DFT results

hafnium oxide (11-1) [P2_1/c] grown on HgCdTe2(001) [P-4m2] [zincblende (100)]
functional: r2SCAN+rVV10 with HSE06 band edges
valence offset (film less substrate): -2.93 eV
conduction offset (film less substrate): 2.31 eV